Simulation summary

At the r²SCAN level, In2P2S2Te5Se (P1) (-0.5% uniaxial strain along [010]) (remark: doubtful) shows a total (electronic + ionic) dielectric constant of 13.
According to r2SCAN+SOC, MnCo (Pm-3m) has a magnetic moment of 2.0 μ_B/atom.